Calculated properties

NbTi (space group Cmmm, orthorhombic) / HSE06 hybrid DFT / DOS within ~0.2 eV of EF: 1.270 states/eV per atom / mean carrier speed at the Fermi energy: 4.205 10⁵ m/s